DFT results

Within DFT-PBEsol, ZrPbSi2O8 [Imm2] (at 5 GPa) is found to have a volume per atom of 10 Å³/atom.
Within PBE+rVV10L, trigonal Zn6SeS2Te3 [P31m] is found to have a volume per atom of 25 Å³/atom.